First-principles data

| compound | symmetry | system | method | remark | result |
|---|---|---|---|---|---|
| Cu₂Al₃ | Fmmm, No. 69 | - | PBEsol | - | DOS near EF (about ±0.4 eV) 0.342 states/eV per atom |
| Ti5Sn3 | P63/mcm | Zr substituting for Ti (15-fold site), 1 in 20 | vdW-DF3-opt1 | - | DOS near EF (about ±0.4 eV) 0.942 states/eV per atom |
| Ti5In | Amm2 | - | LDA | - | DOS near EF (about ±0.2 eV) 1.280 states/eV per atom |
| Y₆C₂PS₃ | C2/m, No. 12 | substitutional N impurity at the C site (N(C)), 1/6 substitution | r²SCAN | - | lattice parameter a 6.588 Å; cell parameter along the b axis 11.40 Å; c lattice constant 6.738 Å; average bond length at the dopant site (6 nearest neighbors) 2.549 Å; relative variation of the volume per atom -0.796 % |
| Ba₃Ta₂O₈ | R-3m, No. 166 | substitutional Zr impurity at the Ta site (Zr(Ta)), 1/4 substitution | HSE06 | doubtful: it includes the strain energy of another functional's geometry | substitutional energy 3.3 eV |
| elemental iron (Fe) | P6/mmm, No. 191 | (11-20) surface plane, 7.6 Å thin film | r²SCAN | - | DOS near EF (about ±0.2 eV) 0.932 states/eV per atom; electron spin polarization in an energy window around EF -70.09 %; largest single-site spin moment (m_max) 2.959 μ_B |
| Cu₂Si | P-62m, No. 189 | neutral missing Cu atom (v(Cu)) (12-fold site), simulation box of 27 atoms | LDA | - | DOS near EF (about ±0.4 eV) 0.268 states/eV per atom |
| CaH2ZnSiO5 | Cc | N substituting for O (site 5 of 5), 1 in 20 | PBE0 | - | theoretical HOMO-LUMO gap 3.446 eV; net spin magnetic moment per cell 1 μ_B; largest single-site spin moment (m_max) 0.597 μ_B |
| MgHgS₂ | R-3m, No. 166 | - | PET-OMat-S+D3(BJ) (machine-learned potential) | - | E_f -0.8 eV atom⁻¹ |
| LiTiSi₂O₆ | C2/c, No. 15 | (001) surface plane, 7.4 Å thin film | PBEsol | - | theoretical electronic band gap 0.1 eV |
| Ti₆FeIn₂ | P-62m, No. 189 | neutral native Ti interstitial (Tiᵢ), simulation box of 27 atoms | LAK | - | DOS near EF (about ±0.4 eV) 0.988 states/eV per atom |
| TiPdGe | P31m, No. 157 | substitutional Cr impurity at the Ti site (Cr(Ti)), 1/9 substitution | r²SCAN | - | lattice parameter a 6.575 Å; c lattice constant 3.738 Å; average bond length at the dopant site (11 nearest neighbors) 2.853 Å; relative variation of the volume per atom 0.074 % |
| Li₂PtBr₆ | P-31m, No. 162 | 2D sheet, 1 monolayer | LDA | - | EA 5.3 eV |
| SnMoO₄ | I4₁md, No. 109 | substitutional Ta impurity at the Mo site (Ta(Mo)), 1/4 substitution | PBEsol | not the ground state | DOS near EF (about ±0.4 eV) 0.266 states/eV per atom; electron spin polarization in an energy window around EF 36.58 %; net spin magnetic moment per cell 6.292 μ_B; largest single-site spin moment (m_max) 1.337 μ_B |
| In₃GaTe₄ | - | 2D sheet | HSE06 | - | theoretical electronic band gap 2.0 eV |
| Mn₂FeSn | F-43m, No. 216 | (110) surface plane, 4.2 Å thin film | PBEsol | - | DOS near EF (about ±0.2 eV) 0.983 states/eV per atom; electron spin polarization in an energy window around EF -29.14 %; largest single-site spin moment (m_max) 3.494 μ_B |
| B1 hafnium(IV) carbide | - | substitutional F impurity at the C site (F(C)), 3.7% F substitution | r²SCAN | - | lattice parameter a 4.647 Å; average bond length at the dopant site (6 nearest neighbors) 2.458 Å; relative variation of the volume per atom 0.418 % |
| Co₂Ga₂Ge | P-3m1, No. 164 | substitutional Si impurity at the Ga site (Si(Ga)), 1/12 substitution | MACE-MPA-0 (machine-learned potential) | - | substitutional energy -0.2 eV |
| Ru₄Ir₄Ni | I4/mmm, No. 139 | (001) surface plane, 5.6 Å thin film | PBEsol | - | γ_surf 3.3 J/m^2 |
| MgFeIr₂ | Fm-3m, No. 225 | (110) surface plane, 4.3 Å thin film | r²SCAN | - | magnetization M 0.9 μB per atom |
| CaPtSn | P-62m, No. 189 | (10-10) surface plane, 19.1 Å thin film | AM05 | - | theoretical electronic band gap 0.0 eV |
| NiCd₃ | Pm-3m, No. 221 | - | PBEsol | - | lattice parameter a 4.095 Å |
| BaAgCuSb₂ | P4/nmm, No. 129 | - | r²SCAN | - | lattice parameter a 4.772 Å; c lattice constant 11.08 Å; crystallographic density Dx 7.272 g cm⁻³; mean nearest-neighbour distance 2.883 Å; shortest interatomic distance 2.628 Å |
| zinc metasilicate (ZnSiO₃) | R3m, No. 160 | substitutional N impurity at the O site (N(O)) (site 1 of 3), 8.33% N substitution | PBEsol | - | net spin magnetic moment per cell 0.998 μ_B; largest single-site spin moment (m_max) 0.466 μ_B |
| Y₂V₂O₇ | C2/m, No. 12 | - | PBEsol+DMFT | - | largest paramagnetic-state d-shell local moment at long times 0.827 μ_B; highest instantaneous on-site magnetic moment of the d electrons 1.601 μ_B |
| La₂Cu₆P₃ | P-62m, No. 189 | (10-10) surface plane, 12.4 Å thin film | BEEF-vdW | doubtful: it includes the strain energy of another functional's geometry | γ_surf 1.0 J/m^2 |
| La₂MnPt₄Si₃ | P-4m2, No. 115 | neutral native La interstitial (Laᵢ), 30-atom supercell, referenced to the pure elements | r²SCAN | not the ground state; doubtful: this method may have relaxed the cell to another structure than the given one | E_f 3.5 eV |
| Fr₃CuAg₂Sb₂ | C2/m, No. 12 | - | HSE06 | - | average bond length from Ag to its 2 closest atoms 2.709 Å; average bond length from Cu to its 2 closest atoms 2.529 Å |
| Zr2TiZn3 | P4/mmm | (101) surface, 6.1 Å film | vdW-DF3-opt1 | - | DOS near EF (about ±0.2 eV) 1.368 states/eV per atom |
| Nb4O5 | P42/nmc | V substituting for Nb, 1 in 16 | HSEsol | - | DOS near EF (about ±0.4 eV) 0.179 states/eV per atom |
| Ti₂Ag | I4/mmm, No. 139 | substitutional Bi impurity at the Ag site (Bi(Ag)), 1/9 substitution | rev-vdW-DF2 | - | DOS near EF (about ±0.4 eV) 0.913 states/eV per atom |
| Ga₄Al₄AsSb₇ | P1, No. 1 | neutral Ga antisite on the Al site (Ga(Al)) (site 4 of 4), 32-atom supercell, referenced to the pure elements | r²SCAN | - | E_f 0.1 eV |